1. amorphous In-Zn oxide (In:Zn = 1:5), O atom (bonded to 1 In and 3 Zn; 2.80 Å from the defect) at an O vacancy holding one H (charge +1; as H on metal; the missing O was bonded to 2 In and 1 Zn; nearest metals Zn at 2.0 Å, In at 2.1 Å, In at 2.5 Å, Zn at 2.8 Å and Zn at 3.2 Å): r²SCAN (remark: not checked against measurements; a learned potential made the glass; without the cell's charged background, about 0.2 eV higher per unit of positive charge; with the core hole its sign may differ) O 1s binding energy shift without final-state effects, relative to the O average in the defect-free film -0.36 eV, initial-state O 1s core-level shift (CLS) from the same atom's binding energy in the pristine structure 0.28 eV
2. reaction Si2Cl6* → 2 SiCl3* on Si-terminated tetragonal MoSi2(112) precovered with 16.9 Si per nm², 1.24 nm² cell: optB88-vdW//rev-vdW-DF2 (remark: the same calculation in rev-vdW-DF2 missed its lab check on clean surfaces' barriers; the layer has a lower arrangement that the search missed; the surface itself rearranges; counts from the reactant's rearranged layer; a lower path, on which other bonds change too, may exist; DFT didn't follow the whole path) E$_{TS}$ − E(gas-phase reactant) -0.03 eV
3. monolayer of MoS2, then modified (S replaced by F: 2.9 per nm²), recoil ejection of MoF from the surface, kick along the outward normal to the group MoF as a whole with ligands that it shared with its neighbours, which has 3 Mo-S, 2 Mo-F and 1 F-Mo bonds to the surface and whose Mo lies 1.51 Å below the highest atom, 1.40 nm² cell at 0 K, one trajectory after a recoil of 11.29 eV, the departing fragment being the kicked atoms with any ligands that hung on them, less any that have broken away: r2SCAN molecular dynamics kinetic energy associated with the fragment's normal velocity at 133.88 fs 2.01 eV, kinetic energy associated with the fragment's normal velocity at 164.79 fs 1.81 eV, kinetic energy associated with the fragment's normal velocity at 193.4 fs 1.42 eV, kinetic energy associated with the fragment's normal velocity at 231.2 fs 1.25 eV, kinetic energy associated with the fragment's normal velocity at 267.16 fs 0.72 eV
4. the gas-phase oxidative addition Rh(C2H4)(acac) + H2S → RhH(C2H4)(acac)(SH), acac: acetylacetonate: ωB97M-V//ωB97X-D3(BJ) Eckart tunnelling correction κ for the highest-energy TS at 100 °C 1, Eckart tunnelling correction κ for the highest-energy TS at 200 °C 1, Eckart tunnelling correction κ for the highest-energy TS at 300 °C 1, Eckart tunnelling correction κ for the highest-energy TS at 400 °C 1
5. exchange reaction SiF$_4$(g) + BCl$_3$(g) → SiClF$_3$(g) + BCl$_2$F(g): PW6B95-D3(BJ)//ωB97X-D3(BJ) (remark: not checked against measurements) Δ$_r$H(298 K) -6.6 kJ/mol
6. aqueous-phase scission of the indium–nitrogen bond in In(OH)$_2$(H$_2$O)-NHIn(OH)$_2$(H$_2$O) (a molecular model for InN) by HF, 3 further explicit waters, etchant at 1 mol/L, a path on which the metal first binds the new group: ωB97M-V/SMD//B3LYP-D4 (remark: this method missed its lab check; includes the metal's uptake of water; the metal may hold too few waters; forms with a further bridge, which can be much lower, were left out) ΔG(separated reactants → reactant complex) at 25 °C -65.5 kJ/mol, ΔG‡ of the second TS (In–N scission with H transfer, 25 °C) measured from the separated reactants -10.5 kJ/mol, ΔG of the product complex vs. separated reactants (25 °C) -82.5 kJ/mol
7. amorphous gallium zinc oxide with an atomic Ga:Zn ratio of 1:2, O atom (bonded to 2 Ga and 2 Zn; to 1 Ga and 3 Zn without the defect; 3.64 Å from the defect) at an O vacancy (charge 0; the missing O was bonded to 1 Ga and 3 Zn; nearest metals Zn at 1.4 Å, Zn at 1.8 Å, Zn at 1.8 Å, Ga at 3.2 Å and Zn at 3.2 Å): LAK on r2SCAN geometries (remark: such values missed their lab check; a learned potential made the glass; includes a lasting rearrangement of the glass) NQCC C_Q for ¹⁷O 3.11 MHz
8. reaction Ni(iPr-dad)2(g) + 10 CH3CH2OH(g) → Ni(s) + 10 CH2CHOH(g) + 4 HCN(g) + 12 CH4(g), iPr-dad: 1,4-diisopropyl-1,4-diazabutadiene: ωB97M-V with measured sublimation enthalpies (remark: this method missed its lab check) enthalpy of reaction at 298 K 7.63 eV
9. pristine (0001) surface of hexagonal La$_2$O$_3$, ordered monolayer of the phosphonic acid C12H27O3P (R-PO(OH)2 → RPO3H* + H*, R = dodecyl, H* on a surface anion), 2.99 molecules per nm², 2 per cell: rev-vdW-DF2 (remark: protons moved, so the layer isn't quite the equation's product; includes a rearrangement of the surface) number of gauche dihedrals in the tail chains 0 per cell, mean number of adsorbate–substrate bonds 7 per molecule, mean O_ads–La_surf bond length 2.71 Å
10. tungsten hemicarbide (W$_2$C) in P$\bar{3}$1m, trigonal, interstitial manganese atom: r²SCAN (remark: not checked against measurements) solution energy of Mn relative to bulk Mn 3.92 eV
11. H-terminated C(001)-2×1 diamond, neutral As atom on C's site, 1.01 nm² cell: r2SCAN+rVV10 (remark: this method missed its lab check; a carrier lies partly on the slab's underside; its electronic state is in doubt; may include the trapping of the dopant's carrier) E(layer 3, between dimer rows) − E(layer 9) -2.26 eV, segregation energy to the 3rd atomic layer from the 9th, under a dimer row (negative = energetically favored) 0.25 eV, E$_{seg}$(9→4), inter-row site, negative = favourable -1.29 eV, energy change on moving the atom from the ninth to the fourth layer, beneath a dimer row 0.69 eV, E$_{seg}$(9→6), negative = favourable -0.05 eV
12. amorphous indium gallium oxide with an atomic In:Ga ratio of 3:1, O atom (bonded to 3 In at 2.09 to 2.15 Å), defect-free, quenched sample 5: r²SCAN (remark: such values missed their lab check; a learned potential made the glass) NQCC C_Q for ¹⁷O 4.85 MHz, quadrupolar asymmetry parameter η$_Q$ 0.36